Computed values

Within r2SCAN+rVV10, P-3m1 Ba5Nb4O15(0001) on P63/mmc MoSe2(0001) is found to have a work of separation W$_{sep}$ of 0.386 J m⁻², a shortest nearest-neighbor distance across the interface of 3.43 Å and an interfacial dipole of -0.498 eV.
Within r2SCAN+rVV10, Sc$_3$SiTe$_2$ (space group No. 12) is found to have a shear modulus of 46 GPa and a tensile modulus of 114 GPa.